First-principles data

- NaAlSi in P4/nmm: r²SCAN+rVV10 spectral bandwidth of optical hyperbolicity 0.12 eV, chroma in the L*a*b* color space 10, CIE 1976 lightness (L*) 71, a* (+ red, − green) 1, CIE 1976 colour parameter b* -10, minimum plasma energy over polarizations 0.27 eV
- lithium beryllium palladium bromide LiBePdBr₅ in #12: HSE06 theoretical smallest valence-to-conduction band separation at the same k-point 2.23 eV